DFT results

FeNbO4 (ferric niobate) (P21/c); r2SCAN+U; shear modulus: 100 GPa; tensile modulus: 258 GPa
CsRb2Ta3O6(BO3)2 (Amm2); r2SCAN; shear modulus: 81 GPa; tensile modulus: 208 GPa
Sb4O4BrF3 (P-1); r2SCAN+rVV10; shear modulus: 14 GPa; tensile modulus: 35 GPa
InSbSe3 (Pnma); r2SCAN+rVV10; shear modulus: 14 GPa; tensile modulus: 37 GPa
Sn3O4 (tritin tetraoxide) (P21/c); r2SCAN+rVV10; shear modulus: 35 GPa; tensile modulus: 81 GPa
Hg2VO3 (P-1); r2SCAN; shear modulus: 15 GPa; tensile modulus: 39 GPa
Ta2Zn3Al14Ge (P21/m); r2SCAN; shear modulus: 51 GPa; tensile modulus: 132 GPa
InPbBi (P63mc); r2SCAN+rVV10; shear modulus: 11 GPa; tensile modulus: 30 GPa
Ca3AlN (Pm-3m); r2SCAN; shear modulus: 39 GPa; tensile modulus: 95 GPa
CuAl4 (I4/mmm); r2SCAN; shear modulus: 51 GPa; tensile modulus: 131 GPa
Li6RhH8 (Fm-3m); PBEsol; shear modulus: 32 GPa; tensile modulus: 74 GPa
ScPtZn (Cmcm); r2SCAN; shear modulus: 53 GPa; tensile modulus: 141 GPa